a search for surface states (r2SCAN+rVV10) gives ZnCd2S3 (space group Cc) (remark: may differ on a face or cut of like energy) a calculated reach of empty surface states into the gap of 0.00 eV, a calculated reach of filled surface states into the gap of 0.00 eV and a calculated part of the gap that surface states fill of 0.00 eV.

a search for surface states (r2SCAN+rVV10) gives Cu2Al2Te3Se (space group C2) (remark: may differ on a face or cut of like energy) a calculated reach of empty surface states into the gap of 0.35 eV, a calculated reach of filled surface states into the gap of 0.00 eV and a calculated part of the gap that surface states fill of 0.35 eV.

a search for surface states (r2SCAN) predicts that TaCuO3 (space group Cmcm) (remark: a learned potential puts a cut that couldn't be used 0.23 J/m² lower; the crystal distorts in a learned potential) has a calculated reach of empty surface states into the gap of 0.00 eV, a calculated reach of filled surface states into the gap of 0.00 eV and a calculated part of the gap that surface states fill of 0.00 eV.

a search for surface states (r2SCAN+rVV10) gives stannite InZn2CuSe4 (remark: may differ on a face or cut of like energy) a calculated reach of empty surface states into the gap of 0.00 eV, a calculated reach of filled surface states into the gap of 0.09 eV and a calculated part of the gap that surface states fill of 0.09 eV.